First-principles data

With rev-vdW-DF2, we obtain for atomic C adlayer on W(110) (lateral cell area: 1.14 nm²) a mean formation energy per adsorbate (0.9 per nm², against CH4(g) and H2(g)) of 0.72 eV and a mean formation energy per adsorbate (3.5 per nm², against CH4(g) and H2(g)) of 0.67 eV.
With r²SCAN+rVV10//rev-vdW-DF2, we obtain for PtSi(011) (Si termination, axes b < a < c) with a NH adlayer (lateral cell area: 1.58 nm²) (remark: not checked against measurements; the surface itself rearranges) a mean formation energy per adsorbate (0.6 per nm², against NH3(g) and H2(g)) of 0.17 eV and a mean formation energy per adsorbate (7.6 per nm², against NH3(g) and H2(g)) of 0.17 eV.
Calculations on N-terminated ε-TaN(10-11) with an adsorbed layer of CHC (lateral cell area: 1.12 nm²) with RPBE//rev-vdW-DF2 (remark: not checked against measurements) yield a mean formation energy per adsorbate (7.1 per nm², against CH4(g) and H2(g)) of 3.81 eV.
Calculations on atomic N adlayer on Al/Ir-terminated IrAl(110) (lateral cell area: 1.02 nm²) with r²SCAN+rVV10//rev-vdW-DF2 (remark: not checked against measurements) yield a mean formation energy per adsorbate (1.0 per nm², against N2(g)) of -0.04 eV and a mean formation energy per adsorbate (3.9 per nm², against N2(g)) of 0.03 eV.
Calculations on CH3C-covered Mo/Si-terminated tetragonal MoSi2(110) (lateral cell area: 1.25 nm²) with r²SCAN+rVV10//rev-vdW-DF2 (remark: not checked against measurements) yield a mean formation energy per adsorbate (0.8 per nm², against CH4(g) and H2(g)) of 1.08 eV, a mean formation energy per adsorbate (3.2 per nm², against CH4(g) and H2(g)) of 1.28 eV, a mean formation energy per adsorbate (5.6 per nm², against CH4(g) and H2(g)) of 1.58 eV, a mean formation energy per adsorbate (6.4 per nm², against CH4(g) and H2(g)) of 1.73 eV and a mean formation energy per adsorbate (7.2 per nm², against CH4(g) and H2(g)) of 1.93 eV.
With rev-vdW-DF2, we obtain for a layer of H adatoms on the Si-terminated HfSi(210) surface (b < c < a setting) (lateral cell area: 1.07 nm²) (remark: not checked against measurements; lies above a mixture of thinner and denser layers in rev-vdW-DF2) a mean formation energy per adsorbate (9.4 per nm², against H2(g)) of -0.16 eV.
With optB88-vdW//rev-vdW-DF2, we obtain for N/RuSi(110) with mixed Ru/Si termination (CsCl-type) (lateral cell area: 0.97 nm²) (remark: not checked against measurements; lies above a mixture of thinner and denser layers in rev-vdW-DF2) a mean formation energy per adsorbate (4.1 per nm², against N2(g)) of -0.05 eV.
With rev-vdW-DF2, we obtain for an adlayer of CH3O on Si-terminated CoSi2(111) (1.12 nm² cell) (remark: not checked against measurements) a mean formation energy per adsorbate (0.9 per nm², against CH4(g), H2O(g) and H2(g)) of 0.31 eV.
With optB88-vdW//rev-vdW-DF2, we obtain for an adlayer of NH on Si-terminated TiSi2(111) in the C54 phase (lateral cell area: 1.36 nm²) (remark: not checked against measurements; the surface itself rearranges; a forced packing, past saturation) a mean formation energy per adsorbate (16.9 per nm², against NH3(g) and H2(g)) of -0.35 eV.
With rev-vdW-DF2, we obtain for OH on Al-terminated theta-CuAl2(001) (lateral cell area: 1.46 nm²) (remark: not checked against measurements) a mean formation energy per adsorbate (0.7 per nm², against H2O(g) and H2(g)) of -1.49 eV.
Calculations on CH3CH(CH2)CH3 overlayer on RhAl(110) with both Al and Rh exposed (lateral cell area: 1.01 nm²) with optB88-vdW//rev-vdW-DF2 (remark: not checked against measurements) yield a mean formation energy per adsorbate (1.0 per nm², against CH4(g) and H2(g)) of 2.26 eV, a mean formation energy per adsorbate (3.0 per nm², against CH4(g) and H2(g)) of 2.16 eV, a mean formation energy per adsorbate (4.0 per nm², against CH4(g) and H2(g)) of 2.13 eV, a mean formation energy per adsorbate (4.9 per nm², against CH4(g) and H2(g)) of 2.44 eV and a mean formation energy per adsorbate (5.9 per nm², against CH4(g) and H2(g)) of 2.98 eV.
Calculations on atomic O adlayer on Pt(111) (lateral cell area: 1.29 nm²) with r²SCAN+rVV10//rev-vdW-DF2 (remark: the surface itself rearranges; at best metastable in rev-vdW-DF2) yield a mean formation energy per adsorbate (11.7 per nm², against O2(g)) of -0.85 eV.
With rev-vdW-DF2, we obtain for CH adlayer on Al-terminated Al3Ta(110) (lateral cell area: 1.4 nm²) (remark: not checked against measurements) a mean formation energy per adsorbate (0.7 per nm², against CH4(g) and H2(g)) of 1.43 eV, a mean formation energy per adsorbate (2.2 per nm², against CH4(g) and H2(g)) of 1.38 eV, a mean formation energy per adsorbate (4.3 per nm², against CH4(g) and H2(g)) of 1.49 eV and a mean formation energy per adsorbate (6.5 per nm², against CH4(g) and H2(g)) of 1.57 eV.
Calculations on an adlayer of atomic P on Ru(0001) (1.02 nm² cell) with optB88-vdW//rev-vdW-DF2 yield a mean formation energy per adsorbate (13.8 per nm², against PH3(g) and H2(g)) of -1.33 eV and a mean formation energy per adsorbate (15.7 per nm², against PH3(g) and H2(g)) of -1.09 eV.
Calculations on an adlayer of (CH3)3CN on Mo(111) (1.2 nm² cell) with optB88-vdW//rev-vdW-DF2 (remark: not checked against measurements) yield a mean formation energy per adsorbate (0.8 per nm², against CH4(g), NH3(g) and H2(g)) of 1.36 eV, a mean formation energy per adsorbate (1.7 per nm², against CH4(g), NH3(g) and H2(g)) of 1.35 eV, a mean formation energy per adsorbate (2.5 per nm², against CH4(g), NH3(g) and H2(g)) of 1.40 eV, a mean formation energy per adsorbate (3.3 per nm², against CH4(g), NH3(g) and H2(g)) of 1.43 eV and a mean formation energy per adsorbate (4.2 per nm², against CH4(g), NH3(g) and H2(g)) of 1.81 eV.
With rev-vdW-DF2, we obtain for atomic F adlayer on Rh(211) (lateral cell area: 1.07 nm²) (remark: the surface itself rearranges; may be far too high, as forms that rebuild the surface were set aside) a mean formation energy per adsorbate (22.5 per nm², against F2(g)) of -1.97 eV.
Calculations on SiF adlayer on Si-terminated TaSi2(10-12) (lateral cell area: 1.53 nm²) with rev-vdW-DF2 (remark: not checked against measurements; the surface itself rearranges; lies above a mixture of thinner and denser layers in rev-vdW-DF2) yield a mean formation energy per adsorbate (5.9 per nm², against HF(g), SiH4(g) and H2(g)) of -1.62 eV.
With r²SCAN+rVV10//rev-vdW-DF2, we obtain for an adlayer of atomic Zr on Si-terminated ZrSi2(021) (axes c < a < b) (0.92 nm² cell) (remark: not checked against measurements; at best metastable in rev-vdW-DF2; lies above a mixture of thinner and denser layers in rev-vdW-DF2; may be too high, as it was run without spin) a mean formation energy per adsorbate (2.2 per nm², against Zr(s)) of -0.32 eV.
With RPBE//rev-vdW-DF2, we obtain for BH on Co(0001) (lateral cell area: 0.85 nm²) (remark: not checked against measurements) a mean formation energy per adsorbate (1.2 per nm², against BH3(g) and H2(g)) of -0.86 eV, a mean formation energy per adsorbate (4.7 per nm², against BH3(g) and H2(g)) of -1.17 eV, a mean formation energy per adsorbate (7.1 per nm², against BH3(g) and H2(g)) of -1.18 eV, a mean formation energy per adsorbate (11.8 per nm², against BH3(g) and H2(g)) of -1.06 eV, a mean formation energy per adsorbate (14.1 per nm², against BH3(g) and H2(g)) of -1.06 eV and a mean formation energy per adsorbate (18.8 per nm², against BH3(g) and H2(g)) of -0.99 eV.
With optB88-vdW//rev-vdW-DF2, we obtain for the CH3C adsorbate layer on the Si termination of TiSi(210) (axis convention b < c < a) (lateral cell area: 0.97 nm²) (remark: not checked against measurements; a forced packing, past saturation) a mean formation energy per adsorbate (11.3 per nm², against CH4(g) and H2(g)) of 2.79 eV.
Calculations on CHC adlayer on Si-terminated Mo5Si3(110) (lateral cell area: 1.01 nm²) with optB88-vdW//rev-vdW-DF2 (remark: not checked against measurements; the surface itself rearranges) yield a mean formation energy per adsorbate (7.0 per nm², against CH4(g) and H2(g)) of 3.33 eV, a mean formation energy per adsorbate (8.0 per nm², against CH4(g) and H2(g)) of 3.41 eV, a mean formation energy per adsorbate (9.0 per nm², against CH4(g) and H2(g)) of 3.51 eV, a mean formation energy per adsorbate (9.9 per nm², against CH4(g) and H2(g)) of 3.61 eV and a mean formation energy per adsorbate (11.9 per nm², against CH4(g) and H2(g)) of 3.81 eV.
Calculations on CH3O adlayer on Si-terminated NiSi2(111) (lateral cell area: 1.15 nm²) with optB88-vdW//rev-vdW-DF2 (remark: not checked against measurements; the surface itself rearranges) yield a mean formation energy per adsorbate (8.7 per nm², against CH4(g), H2O(g) and H2(g)) of 0.03 eV and a mean formation energy per adsorbate (9.5 per nm², against CH4(g), H2O(g) and H2(g)) of 0.13 eV.
With r²SCAN+rVV10//rev-vdW-DF2, we obtain for CH3O adlayer on Si-terminated Mo3Si(110) (lateral cell area: 1.35 nm²) (remark: not checked against measurements) a mean formation energy per adsorbate (0.7 per nm², against CH4(g), H2O(g) and H2(g)) of 0.29 eV, a mean formation energy per adsorbate (3.0 per nm², against CH4(g), H2O(g) and H2(g)) of 0.29 eV, a mean formation energy per adsorbate (5.9 per nm², against CH4(g), H2O(g) and H2(g)) of 0.26 eV, a mean formation energy per adsorbate (7.4 per nm², against CH4(g), H2O(g) and H2(g)) of 0.28 eV, a mean formation energy per adsorbate (8.9 per nm², against CH4(g), H2O(g) and H2(g)) of 0.38 eV and a mean formation energy per adsorbate (9.6 per nm², against CH4(g), H2O(g) and H2(g)) of 0.48 eV.
Calculations on CHC adlayer on Al-terminated Al3Ti(110) (lateral cell area: 1.4 nm²) with optB88-vdW//rev-vdW-DF2 (remark: not checked against measurements; the surface itself rearranges; at best metastable in rev-vdW-DF2; may be far too high, as forms that rebuild the surface were set aside) yield a mean formation energy per adsorbate (12.9 per nm², against CH4(g) and H2(g)) of 3.40 eV.
Calculations on an adlayer of Me-amd on Al/Ni-terminated NiAl(110) (1.64 nm² cell, Me-amd: N,N'-dimethylacetamidinate) with optB88-vdW//rev-vdW-DF2 (remark: not checked against measurements) yield a mean formation energy per adsorbate (0.6 per nm², against CH4(g), NH3(g) and H2(g)) of 2.96 eV, a mean formation energy per adsorbate (1.2 per nm², against CH4(g), NH3(g) and H2(g)) of 2.95 eV, a mean formation energy per adsorbate (1.8 per nm², against CH4(g), NH3(g) and H2(g)) of 2.96 eV, a mean formation energy per adsorbate (2.4 per nm², against CH4(g), NH3(g) and H2(g)) of 2.95 eV, a mean formation energy per adsorbate (3.0 per nm², against CH4(g), NH3(g) and H2(g)) of 3.02 eV and a mean formation energy per adsorbate (3.7 per nm², against CH4(g), NH3(g) and H2(g)) of 3.15 eV.
With RPBE//rev-vdW-DF2, we obtain for an adlayer of atomic O on Si-terminated IrSi(011) (axes b < a < c) (1.57 nm² cell) (remark: not checked against measurements; the surface itself rearranges) a mean formation energy per adsorbate (7.6 per nm², against O2(g)) of -2.14 eV and a mean formation energy per adsorbate (10.2 per nm², against O2(g)) of -2.04 eV.
Calculations on OH on Ni(111) (lateral cell area: 0.85 nm²) with RPBE//rev-vdW-DF2 (remark: not checked against measurements; the surface itself rearranges) yield a mean formation energy per adsorbate (11.8 per nm², against H2O(g) and H2(g)) of 0.44 eV.
Calculations on an adlayer of SiF on Ni/Si-terminated NiSi(111) (1.16 nm² cell) with rev-vdW-DF2 (remark: not checked against measurements; the surface itself rearranges; at best metastable in rev-vdW-DF2) yield a mean formation energy per adsorbate (11.2 per nm², against HF(g), SiH4(g) and H2(g)) of -1.36 eV.
With RPBE//rev-vdW-DF2, we obtain for CH3O overlayer on Al3Sc(111) with both Al and Sc exposed (lateral cell area: 1.16 nm²) (remark: not checked against measurements; the surface itself rearranges; at best metastable in rev-vdW-DF2) a mean formation energy per adsorbate (11.2 per nm², against CH4(g), H2O(g) and H2(g)) of 0.97 eV.
Calculations on CH3C/γ-TiAl(110) (Al-terminated) (lateral cell area: 1.37 nm²) with optB88-vdW//rev-vdW-DF2 (remark: not checked against measurements) yield a mean formation energy per adsorbate (0.7 per nm², against CH4(g) and H2(g)) of 1.43 eV, a mean formation energy per adsorbate (2.9 per nm², against CH4(g) and H2(g)) of 1.42 eV, a mean formation energy per adsorbate (4.4 per nm², against CH4(g) and H2(g)) of 1.57 eV, a mean formation energy per adsorbate (5.8 per nm², against CH4(g) and H2(g)) of 1.72 eV and a mean formation energy per adsorbate (7.3 per nm², against CH4(g) and H2(g)) of 1.84 eV.
With r²SCAN+rVV10//rev-vdW-DF2, we obtain for C2H5 on Cu(111) (lateral cell area: 0.9 nm²) a mean formation energy per adsorbate (1.1 per nm², against CH4(g) and H2(g)) of 1.57 eV, a mean formation energy per adsorbate (2.2 per nm², against CH4(g) and H2(g)) of 1.59 eV, a mean formation energy per adsorbate (3.3 per nm², against CH4(g) and H2(g)) of 1.58 eV, a mean formation energy per adsorbate (4.4 per nm², against CH4(g) and H2(g)) of 1.56 eV, a mean formation energy per adsorbate (5.5 per nm², against CH4(g) and H2(g)) of 1.60 eV and a mean formation energy per adsorbate (6.7 per nm², against CH4(g) and H2(g)) of 1.69 eV.
Calculations on an adlayer of N(CH3)2 on Mo/N-terminated β-Mo2N(001) (1.08 nm² cell) with rev-vdW-DF2 (remark: not checked against measurements) yield a mean formation energy per adsorbate (0.9 per nm², against CH4(g), NH3(g) and H2(g)) of 0.80 eV, a mean formation energy per adsorbate (1.9 per nm², against CH4(g), NH3(g) and H2(g)) of 0.80 eV, a mean formation energy per adsorbate (2.8 per nm², against CH4(g), NH3(g) and H2(g)) of 0.83 eV, a mean formation energy per adsorbate (3.7 per nm², against CH4(g), NH3(g) and H2(g)) of 0.83 eV, a mean formation energy per adsorbate (4.6 per nm², against CH4(g), NH3(g) and H2(g)) of 0.93 eV and a mean formation energy per adsorbate (5.6 per nm², against CH4(g), NH3(g) and H2(g)) of 1.11 eV.